{"formula": "Cd2HgS2Te", "sg": "P3m1", "case": "(11-20) surface, 6.4 Å film", "xc": "r2SCAN", "mean distance to the closest neighbouring atom [angstrom]": 2.552, "extent of the slab's atomic coordinates along the surface normal [angstrom]": 5.139, "minimum interatomic distance [angstrom]": 2.479}
{"formula": "MgW", "sg": "Cmmm", "case": "(100)-oriented surface, 8.4 Å slab", "xc": "PBE", "mean distance to the closest neighbouring atom [angstrom]": 2.697, "extent of the slab's atomic coordinates along the surface normal [angstrom]": 7.166, "minimum interatomic distance [angstrom]": 2.579}
{"formula": "LaTi₂TaO₈", "sg": "I-4m2", "case": "(100)-oriented surface, 3.5 Å slab", "xc": "PBE", "mean distance to the closest neighbouring atom [angstrom]": 1.862, "extent of the slab's atomic coordinates along the surface normal [angstrom]": 2.610, "minimum interatomic distance [angstrom]": 1.766}
{"formula": "TaSiC₂", "sg": "R3m", "case": "(11-20)-oriented surface, 6.4 Å slab", "xc": "PBEsol", "mean distance to the closest neighbouring atom [angstrom]": 1.884, "extent of the slab's atomic coordinates along the surface normal [angstrom]": 4.861, "minimum interatomic distance [angstrom]": 1.794}